Calculated properties

crystal & symmetry & case & functional & remark & result \\
\hline
MgZn7Se8 & F-43m & Ta on Mg's site, an ordered alloy & DD-RSH-CAM & - & PL FWHM (300 K, electron capture, initial charge +2) 0.29 eV \\
Al$_{7}$BN$_{8}$ & Cm & Mn$_{\mathrm{B}}$, alloy with ordered site occupancies & HSE06 hybrid DFT & this method missed its lab check on levels & PL FWHM (300 K, electron capture, initial charge 0) 0.67 eV \\
zinc-blende ZnS & F-43m & interstitial Ti & HSE06 hybrid DFT & a lower state may be missing; this method missed its lab check on levels & PL FWHM (300 K, hole capture, initial charge +1) 0.32 eV \\
Mg$_{3}$CdTe$_{4}$ & P$\bar{4}$3m & P$_{\mathrm{Cd}}$, alloy with ordered site occupancies & HSE06 hybrid DFT & a charge may not be stable & PL FWHM (300 K, hole capture, initial charge 0) 0.51 eV \\
sellaite (MgF$_{2}$) & - & Au$_{\mathrm{Mg}}$ & HSE06 hybrid DFT & - & PL FWHM (300 K, hole capture, initial charge -1) 0.82 eV \\
luzonite Ga$_{3}$AlAs$_{4}$ & - & Ba$_{\mathrm{Al}}$, alloy with ordered site occupancies & DD-RSH-CAM & this method missed its lab check on levels & PL FWHM (300 K, electron capture, initial charge 0) 0.32 eV \\
MgZn$_{3}$Se$_{4}$ & P$\bar{4}$3m & C$_{\mathrm{Zn}}$, alloy with ordered site occupancies & DD-RSH-CAM & - & PL FWHM (300 K, electron capture, initial charge +2) 0.50 eV \\
Zn$_{2}$SnO$_{4}$ & P4$_{1}$22 & B$_{\mathrm{Sn}}$ & HSE06 hybrid DFT & a charge may not be stable; not checked against measurements & PL FWHM (300 K, electron capture, initial charge 0) 0.67 eV \\
rhombohedral BaTiO$_{3}$ & - & Ru$_{\mathrm{Ba}}$ & HSE06 hybrid DFT & - & PL FWHM (300 K, electron capture, initial charge +2) 0.67 eV \\
BN & F-43m & Pd on B's site & DD-RSH-CAM & - & PL FWHM (300 K, hole capture, initial charge -1) 0.59 eV \\
MgZnO$_{2}$ & Pmc2$_{1}$ & Ir$_{\mathrm{Mg}}$, alloy with ordered site occupancies & HSE06 hybrid DFT & - & PL FWHM (300 K, electron capture, initial charge +2) 0.76 eV \\
Ga$_{3}$AlP$_{4}$ & P$\bar{4}$3m & La$_{\mathrm{Al}}$, alloy with ordered site occupancies & DD-RSH-CAM & - & PL FWHM (300 K, electron capture, initial charge +1) 0.30 eV \\
rhombohedral LaAlO$_{3}$ & - & W$_{\mathrm{Al}}$ & HSE06 hybrid DFT & - & PL FWHM (300 K, hole capture, initial charge +2) 0.71 eV \\
MgAl2O4 spinel & Fd-3m & Ti on Mg's site & HSE06 hybrid DFT & this method missed its lab check on levels & PL FWHM (300 K, hole capture, initial charge +1) 0.87 eV \\
InAl3As4 & P-43m & Rh on In's site, an ordered alloy & HSE06 hybrid DFT & - & PL FWHM (300 K, electron capture, initial charge 0) 0.27 eV \\
wurtzite CdSe & P63mc & Nb on Cd's site & HSE06 hybrid DFT & - & PL FWHM (300 K, electron capture, initial charge +2) 0.30 eV \\
GaAl$_{7}$N$_{8}$ & Cm & Gd$_{\mathrm{Al}}$, ordered compound, not a random alloy, Wyckoff site 2a, 4 × N at d$_{avg}$ = 1.90 Å & DD-RSH-CAM & - & PL FWHM (300 K, electron capture, initial charge +1) 0.57 eV \\
orthorhombic YF3 & Pnma & interstitial P & DD-RSH-CAM & a lower state may be missing; this method missed its lab check on levels & PL FWHM (300 K, hole capture, initial charge 0) 0.92 eV \\
monoclinic ZrO2 & P21/c & F on O's site, on the 4e site with 3 Zr + 1 O neighbours at a mean 2.21 Å & HSE06 hybrid DFT & this method missed its lab check on levels & PL FWHM (300 K, hole capture, initial charge 0) 0.61 eV \\
Ta$_{3}$N$_{5}$ & Cmcm & Fe$_{\mathrm{i}}$ & HSE06 hybrid DFT & a lower state may be missing; this method missed its lab check on levels & PL FWHM (300 K, electron capture, initial charge +3) 0.43 eV \\
ferroelectric LiTaO$_{3}$ & R3c & Ni$_{\mathrm{Li}}$ & HSE06 hybrid DFT & a charge may not be stable; this method missed its lab check on levels & PL FWHM (300 K, electron capture, initial charge +2) 0.80 eV \\
rhombohedral YOF & R$\bar{3}$m & Ir$_{\mathrm{Y}}$ & DD-RSH-CAM & - & PL FWHM (300 K, electron capture, initial charge 0) 0.79 eV \\
HfZrO$_{4}$ & P2$_{1}$ & Re$_{\mathrm{Hf}}$, alloy with ordered site occupancies & DD-RSH-CAM & - & PL FWHM (300 K, electron capture, initial charge +1) 0.85 eV \\
wurtzite BeO & P63mc & Fe on Be's site & HSE06 hybrid DFT & this method missed its lab check on levels & PL FWHM (300 K, electron capture, initial charge +1) 0.83 eV \\